HISS + transition-state theory with r2SCAN prefactors gives H interstitial in amorphous Ga-Zn-O (Ga:Zn = 1:1) (162-atom sample no. 6) (remark: a learned potential made the glass; the activation energy is too high, to judge by measurements) a log10(D [cm²/s]) (q = +1, T = 100 °C) of -19.5, a log10(D [cm²/s]) (q = +1, T = 200 °C) of -15.8, a log10(D [cm²/s]) (q = +1, T = 300 °C) of -13.3 and a log10(D [cm²/s]) (q = +1, T = 400 °C) of -11.6.
optB88-vdW//rev-vdW-DF2 gives the reaction Zn(N(CH3)2)(C2H5)* → Zn(C2H5)* + N(CH3)2* on Mo(110) (remark: the same calculation in rev-vdW-DF2 missed its lab check; only an estimate, as no saddle converged) a forward activation barrier from the adsorbed reactant of 0.15 eV and a transition-state energy relative to the gas-phase reactant of -2.61 eV.